Computed values

Formula & Case & Theory & Remark & Result \\
\hline
CH$_{3}$OH(ads) → CH$_{2}$OH(ads) + H(ads) on Mo(110) at a CO precoverage of 12.5 nm⁻² & surface cell area 1.12 nm² & harmonic transition-state theory on r2SCAN+rVV10//rev-vdW-DF2 & the same calculation in rev-vdW-DF2 missed its lab check on clean surfaces' barriers & log10 k$_{fwd}$ (s⁻¹) at 200 °C 2.5; log10 k$_{fwd}$ (s⁻¹) at 300 °C 4.1; log10 k$_{fwd}$ (s⁻¹) at 400 °C 5.3; base-10 logarithm of the per-site reverse rate constant in s⁻¹ at 300 °C and unit coverages 4.6; log10(reaction probability per collision from the gas) at 300 °C, site blocking by the layer ignored -5.6 \\
the reaction Al(CH3CH(CH2)CH3)2Cl* → Al(CH3CH(CH2)CH3)Cl* + CH3CH(CH2)CH3* on Al/Cu-terminated η2-CuAl(001) (axes b < c < a) & - & harmonic transition-state theory on optB88-vdW//rev-vdW-DF2 & the same calculation in rev-vdW-DF2 missed its lab check on barriers; no saddle was found on the path & log10 k$_{fwd}$ (s⁻¹) at 200 °C 11.7; log10 k$_{fwd}$ (s⁻¹) at 300 °C 12.2; log10 k$_{fwd}$ (s⁻¹) at 400 °C 12.5; base-10 logarithm of the per-site reverse rate constant in s⁻¹ at 300 °C and unit coverages 10.4; log10 of the reactive sticking probability at 300 °C 0.0 \\